At the r2SCAN level, Y₂CoCdC [P4/mmm, tetragonal] shows a N(E_F) of 0.47 per eV per atom.
According to r2SCAN, Ba₃Pd₃Zn₈ [Immm, orthorhombic] has a N(E_F) of 0.47 per eV per atom.